Calculated properties

Q: What does HSE give for NaLi3S2 (space group Pmn21)?
A: The calculated energy gap is 4.77 eV.